Calculated properties

Task: estimate the HSE06 ΔSCF on r2SCAN+rVV10 geometries result for an F atom (in ClF; bonded to Cl) of reacted ClF3 (split into ClF (on O) and 2 × F (on Hf)) on clean m-HfO2(001) (areal coverage of 0.95 per square nanometer) (remark: not checked against measurements; the surface is metastable, as it has a lower form; other products may be lower; less sure, as electrons probably drifted into a level that the hole pulls down).
Answer: core-level F 1s binding-energy shift (relative to F bonded to Cl in gaseous ClF3, a mean over 3 such atoms) -3.23 eV